YSc2N3 [I4/mmm], +2.4% biaxial strain in the (001) plane by LAK -> V/N 13.4 Å³ per atom
KCsO [F4̄3m], +0.8% biaxial strain parallel to (111) by MACE-MPA-0 (machine-learned potential) -> V/N 27.2 Å³ per atom
BiFe₂LaO₆ [R32] by PBEsol -> V/N 11.2 Å³ per atom
Ru₂Pt₂GeSi₃ [Pm] by PBE -> V/N 14.8 Å³ per atom